YRuAl in P-62m | HSE06 | calculated band gap 0.00 eV
Al2InNAs2 in Cm, No. 8, at 4 GPa | HSE06 | calculated band gap 0.00 eV
Zn2HgMg2Te5 in R3m, No. 160, +2.25% shear strain between [0001] and [11-20] | optB88-vdW | calculated band gap 0.51 eV
GaRuSc in Cmcm, No. 63 | r2SCAN | calculated band gap 0.00 eV
TlGeSbCl6 in P312, No. 149, on the lattice of TlGeSbBr6 | DD-r²SCANH | calculated band gap 4.51 eV
AgBSe2 in Cc, No. 9, at 2 GPa | r2SCAN | calculated band gap 1.28 eV
AlZn2Rh in I-4m2, No. 119 | r²SCAN+SOC | calculated band gap 0.00 eV
CH2N4 in P1, No. 1 | HSE12 | calculated band gap 6.89 eV